Calculated properties

compound, symmetry, method, longitudinal speed of sound in a polycrystal [km/s], transverse speed of sound in a polycrystal [km/s], elastic Debye temperature [K]
K1 Na1 S1, F-43m, PET-OMAD-S (machine-learned potential), 4.319, 2.126, 233.3
Ca2NiAuIn4, Amm2, HSE06, 3.874, 2.224, 259.5